Simulation summary

According to ωB97M-V//ωB97X-D3(BJ), the gas-phase dissociation Se(tBu)Cl⁺ → SeCl⁺ + tBu (remark: not checked against measurements) has an energy change on dissociation at 0 K of 3.45 eV.
At the ωB97M-V//ωB97X-D3(BJ) level, the gas-phase dissociation RhMe(CO)2⁺ → Rh(CO)2 + CH3⁺ (remark: not checked against measurements) shows an energy change on dissociation at 0 K of 4.33 eV.